Calculated properties

formula	space group	system	method	computed band-gap energy [eV]
orthorhombic Co1 Ti1 Zn1	Cmcm	fixed ZrCoZn cell	PBEsol	0.00